DFT results

Compound; Symmetry; Method; Permittivity at 633 nm (ε1); Permittivity at 633 nm (ε2)
Zr2Pt3Si4; Cmce, No. 64; r²SCAN; 5.9; 23